DFT results

CaCrOTe2 [C2/m], (001) surface, ending in Te over Cr by r²SCAN => vacuum work function 5.20 eV
Zr2Pd2Au [Cmcm], (100) surface, ending in Pd over Zr by r²SCAN => vacuum work function 4.71 eV